Calculated properties

formula & system & functional & remark & result \\
\hline
V_O–2F complex near the a-HfO$_2$/monolayer MoS$_2$ interface & 1.1 Å into the amorphous HfO2 from interface 1 & HSE06+D3(BJ) & one site in one model; the defect moves or rebonds away from this site; a lower structure may be missing; not checked against measurements & passivation reaction energy (negative if exothermic) exchanging atoms with F2 molecules (Fermi level at mid-gap of monolayer MoS2) -6.15 eV; passivation reaction energy (negative if exothermic) from 2 HF, releasing H2 (Fermi level at mid-gap of monolayer MoS2) -0.34 eV \\
Al on In's site with added F near the interface of amorphous HfO2 on amorphous In2O3 & 6.7 Å into the amorphous In2O3 from interface 1 & HSE06 & one site in one model; includes a wider rearrangement of the stack; not checked against measurements & passivation reaction energy (negative if exothermic) exchanging atoms with F2 molecules (Fermi level at mid-gap of amorphous In2O3) -2.93 eV; passivation reaction energy (negative if exothermic) from HF, releasing 1/2 H2 (Fermi level at mid-gap of amorphous In2O3) -0.02 eV \\
•N≡Ga2Al dangling bond with an added F, near the interface of Si$_3$N$_4$ on polar-face Al$_{0.25}$Ga$_{0.75}$N & 1.1 Å into the Al0.25Ga0.75N from interface 2, the N face, (000-1), of Al0.25Ga0.75N against Si3N4 & r²SCAN & one site in one model; the site was built around H, so may be tight; a lower structure may be missing; the passivant doesn't stay bonded at the defect; the defect moves or rebonds away from this site; its depth differs with its charge; not checked against measurements & passivation reaction energy (negative if exothermic) exchanging atoms with F2 molecules (Fermi level at mid-gap of Al0.25Ga0.75N) -2.48 eV; passivation reaction energy (negative if exothermic) from HF, releasing 1/2 H2 (Fermi level at mid-gap of Al0.25Ga0.75N) 0.34 eV \\
an O vacancy with added 2 F near the interface of Al2O3 on Ge(001) & 0.4 Å into the amorphous Al2O3 from interface 1, the upper (001) face of Ge against Al2O3 & r²SCAN & one site in one model; not checked against measurements & passivation reaction energy (negative if exothermic) exchanging atoms with F2 molecules (Fermi level at mid-gap of Ge) -7.47 eV; passivation reaction energy (negative if exothermic) from 2 HF, releasing H2 (Fermi level at mid-gap of Ge) -1.84 eV \\
regular As–As bond with a single additional F atom, near the Al$_2$O$_3$/As-terminated GaAs(001) interface & 1.0 Å into the GaAs from interface 1, the upper As-terminated (001) face of GaAs against Al2O3 & HISS & one site in one model; the passivant doesn't stay bonded at the defect; the defect moves or rebonds away from this site; includes a wider rearrangement of the stack; not checked against measurements & passivation reaction energy (negative if exothermic) exchanging atoms with F2 molecules (Fermi level at mid-gap of GaAs) -4.83 eV; passivation reaction energy (negative if exothermic) from HF, releasing 1/2 H2 (Fermi level at mid-gap of GaAs) -1.79 eV \\
O vacancy with added F near the interface of SiO$_2$ on the polar faces of GaN & 1.4 Å into the amorphous SiO2 from interface 2, the N face, (000-1), of GaN against SiO2 & HISS & one site in one model; includes a wider rearrangement of the stack; not checked against measurements & passivation reaction energy (negative if exothermic) exchanging atoms with F2 molecules (Fermi level at mid-gap of GaN) -3.84 eV; passivation reaction energy (negative if exothermic) from HF, releasing 1/2 H2 (Fermi level at mid-gap of GaN) -0.80 eV \\
oxygen-vacancy–fluorine complex near the interface of m-HfO$_2$(001) grown on a-SiO$_2$ & 0.6 Å into the amorphous SiO2 from interface 1 & HISS & one site in one model; not checked against measurements & passivation reaction energy (negative if exothermic) exchanging atoms with F2 molecules (Fermi level at mid-gap of monoclinic HfO2) -3.97 eV; passivation reaction energy (negative if exothermic) from HF, releasing 1/2 H2 (Fermi level at mid-gap of monoclinic HfO2) -0.93 eV \\
an O vacancy with added F near the interface of amorphous ZrO2 on amorphous Al2O3 & 0.9 Å into the amorphous Al2O3 from interface 1 & HISS & one site in one model; includes a wider rearrangement of the stack; a lower structure may be missing; not checked against measurements & passivation reaction energy (negative if exothermic) exchanging atoms with F2 molecules (Fermi level at mid-gap of amorphous ZrO2) -4.31 eV; passivation reaction energy (negative if exothermic) from HF, releasing 1/2 H2 (Fermi level at mid-gap of amorphous ZrO2) -1.27 eV \\